Simulation summary

DFT-PBEsol gives Sm3Y2CuBi3 in P63/mcm an energy to lift an f electron into the empty bands, in the Hubbard-I limit of 5.4 eV.
DFT-PBEsol predicts that KEuO2 in I-42d has an energy to lift an f electron into the empty bands, in the Hubbard-I limit of 8.0 eV.